Computed values

| Crystal | Symmetry | Method | Mean electron effective mass [electron masses] |
|---|---|---|---|
| ordered HfSn₀.₅Si₀.₅O₄ | I4̄m2 | revTPSS | 0.53 |